Calculated properties

Crystal & Symmetry & System & Method & Remark & Result \\
\hline
amorphous HfO2 surface with an OH density of 6.7 nm⁻² & - & 1,2-ethanedithiol adsorbed, in-plane cell area 1.19 nm² & r²SCAN+rVV10 & not checked against measurements; one patch of a glass that a learned potential made & molecular ΔE_ads (negative for binding) -1.20 eV \\
amorphous Al2O3 with 7.2 OH per nm² & - & reaction O-H* + MoCl5 → O-MoCl4* + HCl at a full inhibitor layer of methanethiol (bound by MeSH + OH* → CH3S* + H2O; 4.5 per nm²), less one molecule per cell,, 1.11 nm² cell & r²SCAN+rVV10 & an unconfirmed saddle; one patch of a glass that a learned potential made; the slab has a lower form & TS bond length of the reacting H–Cl pair 1.48 Å; TS bond length of the reacting Mo–O pair 1.92 Å; TS bond length of the reacting O–H pair 1.29 Å; TS bond length of the reacting Mo–Cl pair 2.90 Å \\
zinc-blende SiGe & - & palladium-for-silicon substitution, alloy with ordered site occupancy, spin-only moment 0 μ_B at charge state 0, 1 μ_B at charge state -1 & DD-r²SCAN & the same atoms are lower as another defect; the spin is unsure; such values missed their lab check & vertical emission energy for radiative electron capture at charge state 0 0.27 eV; Franck-Condon photoionization energy for electron release from charge -1 0.56 eV; vertical photoluminescence energy for hole capture at charge -1 0.54 eV; vertical absorption energy for exciting a valence band electron to the defect at charge 0 0.82 eV \\
the reaction CoH(PF3)2* → Co(PF3)2* + H* on Al/Co-terminated CoAl(110) & - & - & optB88-vdW//rev-vdW-DF2 & the same calculation in rev-vdW-DF2 missed its lab check; the saddle has no imaginary mode on a rigid slab & intrinsic activation energy of the surface step, from the adsorbed reactant 0.20 eV \\
sixfold-coordinated site on ScF3(100) & - & reaction Sc(acac)2* + F* + Sn(acac)2(g) → Sc(acac)3* + SnF(acac)(g) at a top Sc atom (originally bonded to 6 F), 1.62 nm² slab cell & r²SCAN+rVV10 & not checked against measurements; a state may be metastable; crowded by its periodic images & reaction energy for uptake of the ligand 0.82 eV \\
wurtzite AlN & P63mc & vacancy of Al next to a vacancy of N, charge -2, atom: Al with 4 N at 1.78 to 1.92 Å, 3.1 Å from the defect & PBEsol ΔSCF on r²SCAN geometries & such values missed their lab check, which had only other elements & Al 2p XPS chemical shift relative to the defect-free host -1.34 eV \\
monoclinic InGaZnO4 & P2/m & pair made of a nitrogen-for-oxygen substitution and a silicon-for-gallium substitution, cation-ordered phase, lowest-total-energy configuration at each defect charge & DFT (r2SCAN) & the supercell may bias an open shell's anisotropy; not checked against measurements & minimum eigenvalue of the elastic dipole tensor P(q = +1), electron chemical potential at the VBM (positive for a defect that expands the host) -5.8 eV; P_2 (principal elastic dipole components ordered P_1 ≤ P_2 ≤ P_3, positive = expansive), q = +1, E_F = E_VBM -3.2 eV; most positive principal value of the elastic dipole tensor for charge state +1, Fermi level pinned at the VBM (positive for an expansive defect) 4.5 eV \\
reaction MoO(acac)2(OH)* → MoO(acac)2* + OH* on Mo(110) & - & acac: acetylacetonate & harmonic transition-state theory on RPBE//rev-vdW-DF2 & - & decadic logarithm of the forward rate coefficient in s⁻¹ at 200 °C 7.1; decadic logarithm of the forward rate coefficient in s⁻¹ at 300 °C 8.2; decadic logarithm of the forward rate coefficient in s⁻¹ at 400 °C 9.0; base-10 logarithm of the per-site reverse rate constant in s⁻¹ at 300 °C and unit coverages 2.8 \\
the reaction SiH3SiH2SiH2* → SiH3SiH2* + SiH2* on Si-terminated CoSi2(111) & - & - & harmonic transition-state theory on rev-vdW-DF2 & this method missed its lab check on barriers; a bond is so stretched that an adsorbate may be little more than its pieces & base-10 logarithm of the per-site reverse rate constant in s⁻¹ at 300 °C and unit coverages 1.7 \\
reaction of the SnO2 model cluster Sn(OH)3-OSn(OH)3 with HF2⁻ and NH4⁺ in water that breaks the Sn–O bond & - & with 3 extra waters treated explicitly, 1 mol L⁻¹ preassembled etchant, metal first coordinates the incoming group & PBE0-D3(BJ)/SMD//B3LYP-D4 & this method missed its lab check; includes the metal's uptake of water; the metal may hold too few waters; forms with a further bridge, which can be much lower, were left out & ΔG_RC relative to isolated reactants (T = 25 °C) -49.7 kJ mol⁻¹; Gibbs free energy of the first transition state (Sn-F bond formation and H transfer) relative to the separated reactants at 25 °C -26.0 kJ mol⁻¹; ΔG of the first intermediate (bond unbroken, new non-aqua ligand on the metal) vs. separated reactants at 25 °C -86.0 kJ mol⁻¹; G_rel of TS2 (Sn–F forming, 2 × H transfer, 25 °C, zero at isolated reactants) -44.2 kJ mol⁻¹; ΔG of the second intermediate vs. separated reactants (bond intact, new ligand other than H2O on the metal, 25 °C) -107.9 kJ mol⁻¹; ΔG‡ for Sn-O bond cleavage via TS3 measured from the separated reactants at 25 °C -60.6 kJ mol⁻¹ \\
H3PO4 attack on an In(OH)2(H2O)-SbH2 cluster representing InSb with In–Sb bond rupture in aqueous medium & - & microsolvated by 3 extra waters, 1 mol/L etchant, metal binds the entering ligand first & LC-ωPBE-D3(BJ)/SMD//B3LYP-D4 & this method missed its lab check; the metal has fewer neighbors than in many solids, so may react far more easily than its film; the metal may hold too few waters; ωB97M-V's barriers on metals are below measured ones & Gibbs free energy barrier at 25 °C (largest rise from the reactants or any preceding minimum) 100.2 kJ mol⁻¹; log10 of the Eyring rate constant per bond (s⁻¹) at 25 °C and 1 M etchant -4.8 \\
gas-phase reaction MgCp2(AsH3) → MgCp2 + AsH3 & - & - & ωB97M-V//PBE0-D3(BJ) & not checked against measurements; a ligand is only loosely held & bond dissociation enthalpy at 298 K 6.9 kJ mol⁻¹; reaction Gibbs free energy at 298 K and 1 bar -19 kJ mol⁻¹; reaction Gibbs free energy at 500 K and 1 bar -40 kJ mol⁻¹; reaction Gibbs free energy at 700 K and 1 bar -60 kJ mol⁻¹ \\
CH3CH(CH3)NCHCHNC(CH)CH3 on Al/Ni-terminated NiAl(110) & - & - & RPBE//rev-vdW-DF2 & the same calculation in rev-vdW-DF2 missed its lab check & formation energy referenced to gas-phase CH4, NH3 and H2 11.03 eV \\
gaseous SbFBr2 & - & name: dibromofluoroantimony & binary-encounter-Bethe (BEB) theory on Hartree-Fock orbitals with an ωB97M-V threshold & not checked against measurements & total electron-impact ionization cross section at 12 eV 0.348 Å²; total electron-impact ionization cross section at 15 eV 2.14 Å²; total electron-impact ionization cross section at 20 eV 5.09 Å²; total electron-impact ionization cross section at 30 eV 8.89 Å²; total electron-impact ionization cross section at 50 eV 11.7 Å²; total electron-impact ionization cross section at 70 eV 12.1 Å² \\
Si2ON2 & Cmc21 & Pt on Si's site & DD-RSH-CAM & the carriers may be the host's own; a charge may not be stable & highest thermodynamically stable charge state 2 e \\
L12 YPt3 & Pm-3m & r2SCAN structure & hybrid DFT (HSE06) & - & ballistic conductance per unit area across the (001) plane 0.607 ×10¹⁵ S/m²; ballistic conductance per unit area across the (110) plane 0.644 ×10¹⁵ S/m²; ballistic conductance per unit area across the (111) plane 0.673 ×10¹⁵ S/m² \\
alpha-AlF3 & - & tantalum-for-aluminum substitution & DD-RSH-CAM & - & distance between Ta and its nearest neighbor F in the +2 charge state 1.87 Å; off-center distance of the Ta dopant, charge state +2 0.00 Å; distance between Ta and its nearest neighbor F in the +1 charge state 1.92 Å; off-center distance of the Ta dopant, charge state +1 0.01 Å; distance between Ta and its nearest neighbor F in the 0 charge state 2.01 Å; off-center distance of the Ta dopant, charge state 0 0.01 Å \\
amorphous multicomponent oxide with In, Ga and Zn cations in a mole ratio of 10:1:1 & - & O atom (bonded to 4 In; 2.36 Å from the defect) at an O vacancy holding one H (charge -1; as H on metal; the missing O was bonded to 4 In; nearest metals In at 2.2 Å, In at 2.4 Å, In at 2.5 Å, In at 2.6 Å and In at 2.6 Å) & DFT (r2SCAN) & such values missed their lab check; a learned potential made the glass; it may ionize in a larger cell; metals trap two of the electrons, and in HSE06 such forms are almost never as stable as charge +1 & ¹⁷O C_Q 2.39 MHz; quadrupolar asymmetry parameter η_Q 0.57 \\
cubic zinc-blende GaN with 4.17% of the cations substituted by Gd & - & unstressed, disorder represented by a single Ga46Gd2N48 quasirandom cell & r²SCAN+rVV10 & - & cell volume normalised by the number of cation sites 23.14 Å^3 \\
amorphous In-Zn oxide (In:Zn = 1:2) & - & metal with a share of the trapped electrons at interstitial H (charge -1; with two electrons trapped on metals) & LAK ΔSCF on r²SCAN geometries & not checked against measurements; a learned potential made the glass; without the cell's charged background, about 0.2 eV higher per unit of positive charge; most sites may ionize in a larger cell; most sites are probably less stable than at charge +1 & site-averaged Zn 2p CLS (4 Zn sites, site BE minus mean Zn BE in the defect-free film) 0.05 eV; Zn 2p binding energy minus its mean value in the defect-free film (minimum over 4 Zn sites) -0.12 eV; highest Zn 2p core-level shift among 4 Zn sites, relative to the mean Zn 2p binding energy of the defect-free film 0.46 eV \\
reaction [Cu(H2O)6]²⁺ + H2P2O7²⁻ ⇌ [Cu(H2P2O7)(H2O)5] + H2O in aqueous solution & - & ligand, in any protonation state: pyrophosphate & PBE0-D3(BJ)/SMD//B3LYP-D4 with no outer waters & the same calculation in ωB97M-V/SMD missed its lab check; the method's mean absolute error on like measurements is 8.8 log units & log K for binding at 25 °C 13.4 \\
Al(CH3CH(CH2)CH3)I2 adsorbed on Al-terminated θ-CuAl2(001) & - & - & optB88-vdW//rev-vdW-DF2 & the same calculation in rev-vdW-DF2 missed its lab check on binding energies & harmonic Gibbs free energy of adsorption at 10 Pa and 200 °C -0.81 eV; harmonic Gibbs free energy of adsorption at 10 Pa and 300 °C -0.52 eV; harmonic Gibbs free energy of adsorption at 10 Pa and 400 °C -0.24 eV \\
NCO⁻ formation from Al(NCO)2 by gas-phase DEA with loss of neutral Al(NCO) & - & - & r²SCAN-D4//ωB97X-D3(BJ) & not checked against measurements & 0 K thermochemical limit for the reaction 0.11 eV \\
β-Ga2O3 & - & niobium-for-gallium substitution, ground-state structure at each charge state q & hybrid DFT (HSE06) & not checked against measurements & minimum eigenvalue of the elastic dipole tensor P(q = +2), electron chemical potential at the VBM (positive for a defect that expands the host) 4.5 eV; P_2 (principal elastic dipole components ordered P_1 ≤ P_2 ≤ P_3, positive = expansive), q = +2, E_F = E_VBM 8.0 eV; most positive principal value of the elastic dipole tensor for charge state +2, Fermi level pinned at the VBM (positive for an expansive defect) 8.2 eV \\